Calculated properties

Task: estimate the r²SCAN+D3(BJ) result for monoclinic HfS6TiZr [Cm] (uniaxial strain ∥ [010]: -1.2%).
Answer: elastic strain energy 1.419 meV per atom and uniaxial normal stress (compression negative) -1.776 GPa

Q: What does r²SCAN give for rhombohedral H2HfSe [R3m] (under biaxial strain of -2.25% in the (0001) plane, other dimensions fixed)?
A: The elastic strain energy is 12.51 meV per atom and the mean biaxial stress (tension positive) is -7.832 GPa.

Q: What does GGA-PBEsol give for B3 beryllium sulfide ((001) in-plane biaxial strain of +3%)?
A: The elastic strain energy is 12.26 meV per atom and the mean biaxial stress (tension positive) is 4.649 GPa.

Q: What does vdW-DF2 give for TaP [I41md] (+0.8% biaxial strain in the (001) plane)?
A: The elastic strain energy is 2.202 meV per atom and the mean biaxial stress (tension positive) is 2.487 GPa.

Task: estimate the r²SCAN result for NaIrTe2 [P63/mmc] (-0.75% biaxial strain in the (0001) plane).
Answer: elastic strain energy 1.268 meV per atom and mean biaxial stress (tension positive) -1.044 GPa

Q: What does MACE-MPA-0 (machine-learned potential) give for monoclinic Ga2MgSe2Te2 [C2] ((100) in-plane biaxial strain of +1%)?
A: The elastic strain energy is 0.867 meV per atom and the mean biaxial stress (tension positive) is 0.462 GPa.

Q: What does PBEsol+D3 give for orthorhombic Ag2S4SiZn [Pmn21] ((001) in-plane biaxial strain of +2%)?
A: The elastic strain energy is 5.671 meV per atom and the mean biaxial stress (tension positive) is 2.280 GPa.

Task: estimate the GGA-PBEsol result for monoclinic Cd4S3SeTe2Zn2 [C2] ((001) in-plane biaxial strain of -4.5%).
Answer: elastic strain energy 20.23 meV per atom and mean biaxial stress (tension positive) -2.867 GPa

Task: estimate the CHGNet 0.3.0+D3(BJ) (machine-learned potential) result for Rb2BiSbO4 [C2] (+1.5% uniaxial strain along [100]).
Answer: elastic strain energy 0.354 meV per atom and uniaxial normal stress (compression negative) 0.385 GPa

Task: estimate the r²SCAN result for Cs2Ac2SeS3 [Pm] (-0.8% uniaxial strain along [100]).
Answer: elastic strain energy 0.376 meV per atom and uniaxial normal stress (compression negative) -0.414 GPa

Q: What does GGA-PBEsol give for BeTe [F-43m] (+1% biaxial strain in the (111) plane)?
A: The elastic strain energy is 1.658 meV per atom and the mean biaxial stress (tension positive) is 1.389 GPa.

Task: estimate the PET-OMat-S (machine-learned potential) result for MnP-type palladium monosilicide [Pnma] (-3.6% [001] uniaxial strain, lateral dimensions fixed).
Answer: elastic strain energy 14.16 meV per atom and uniaxial normal stress (compression negative) -8.715 GPa

Task: estimate the GGA-PBEsol result for rhombohedral Al2GaN4Sc [R3m] ((0001) in-plane biaxial strain of +1.5%).
Answer: elastic strain energy 5.900 meV per atom and mean biaxial stress (tension positive) 5.561 GPa

Task: estimate the r²SCAN+rVV10 result for ScInAlN3 [P3m1] (+1% biaxial strain in the (0001) plane).
Answer: elastic strain energy 3.305 meV per atom and mean biaxial stress (tension positive) 5.023 GPa

Task: estimate the LDA result for titanite-type CaGe2O5 [C2/c] (uniaxial strain ∥ [010]: -3%).
Answer: elastic strain energy 8.563 meV per atom and uniaxial normal stress (compression negative) -8.281 GPa

Task: estimate the MACE-MPA-0+D3(BJ) (machine-learned potential) result for rhombohedral Bi2Se6Sr3 [R-3m] (uniaxial strain ∥ [1-100]: -1%).
Answer: elastic strain energy 0.512 meV per atom and uniaxial normal stress (compression negative) -0.556 GPa

Q: What does rev-vdW-DF2 give for orthorhombic Ag3CaGa2 [Cmmm] ((001) in-plane biaxial strain of -2%) (remark: doubtful)?
A: The elastic strain energy is 6.091 meV per atom.

Q: What does PBEsol+D3(BJ) give for trigonal AlInP2 [P3m1] (under biaxial strain of +3% in the (0001) plane, other dimensions fixed)?
A: The elastic strain energy is 22.41 meV per atom and the mean biaxial stress (tension positive) is 4.971 GPa.

Task: estimate the GGA-PBEsol result for stannite Ag2CdSe4Sn ((110) in-plane biaxial strain of +1.5%).
Answer: elastic strain energy 2.738 meV per atom and mean biaxial stress (tension positive) 1.092 GPa

Task: estimate the rev-vdW-DF2 result for orthorhombic PbSeSnTe [Amm2] (under biaxial strain of +2% in the (010) plane, other dimensions fixed).
Answer: elastic strain energy 4.632 meV per atom and mean biaxial stress (tension positive) 1.268 GPa

Task: estimate the PET-OMat-S+D3(BJ) (machine-learned potential) result for tetragonal AlIn4Sb5 [I-4m2] (sheared by +2.25% between the [110] and [001] axes).
Answer: elastic strain energy 1.456 meV per atom and shear stress 0.601 GPa

Task: estimate the EAM (force field) result for tetragonal NiPd2Ta [P4/mmm] ((001) in-plane biaxial strain of -3.6%) (remark: doubtful: it relaxed to a cell whose proportions differ from the given one's by over 8%).
Answer: elastic strain energy 43.15 meV per atom and mean biaxial stress (tension positive) -14.13 GPa

Task: estimate the r²SCAN+SOC result for In3BN3P [P3m1] (-2% biaxial strain in the (11-20) plane).
Answer: elastic strain energy 10.57 meV per atom and mean biaxial stress (tension positive) -5.762 GPa

Q: What does GGA-PBEsol give for rhombohedral Cs2F6RbRh [R-3] (sheared by +0.75% between the [11-20] and [0001] axes)?
A: The elastic strain energy is 0.064 meV per atom and the shear stress is 0.167 GPa.

Task: estimate the GGA-PBEsol result for tetragonal Al4GeIr5 [P4/mmm] (uniaxial strain ∥ [110]: -1%) (remark: doubtful: the k-mesh, or the interpolation on it, may be too coarse).
Answer: elastic strain energy 0.268 meV per atom

Q: What does CHGNet 0.3.0+D3(BJ) (machine-learned potential) give for gamma-indium monoselenide [R3m] (uniaxial strain ∥ [1-100]: -3%)?
A: The elastic strain energy is 1.292 meV per atom and the uniaxial normal stress (compression negative) is -0.439 GPa.

Task: estimate the GGA-PBEsol result for 8H-SiC [P63mc] (+1.5% uniaxial strain along [0001]).
Answer: elastic strain energy 3.790 meV per atom and uniaxial normal stress (compression negative) 7.816 GPa

Task: estimate the PET-OMAD-S (machine-learned potential) result for TaAu [P4/nmm] (+1.2% uniaxial strain along [100]).
Answer: elastic strain energy 1.196 meV per atom and uniaxial normal stress (compression negative) 1.803 GPa

Task: estimate the PET-OMat-S (machine-learned potential) result for trigonal Br6IrLiRb2 [P-3m1] (under biaxial strain of +2.4% in the (11-20) plane, other dimensions fixed).
Answer: elastic strain energy 2.148 meV per atom and mean biaxial stress (tension positive) 0.385 GPa

Q: What does revTPSS give for tetragonal AlGaN2 [P4/nmm] (under biaxial strain of +1.6% in the (001) plane, other dimensions fixed)?
A: The elastic strain energy is 6.788 meV per atom and the mean biaxial stress (tension positive) is 8.249 GPa.

Q: What does r²SCAN give for tetragonal In2N4ScY [P4mm] (uniaxial strain ∥ [001]: -2%)?
A: The elastic strain energy is 4.116 meV per atom and the uniaxial normal stress (compression negative) is -5.133 GPa.

Task: estimate the r²SCAN+D3(BJ)-ATM result for Rb2OsO2F4 [C2/m] (+2.25% shear strain between [010] and [100]).
Answer: elastic strain energy 0.451 meV per atom and shear stress 0.399 GPa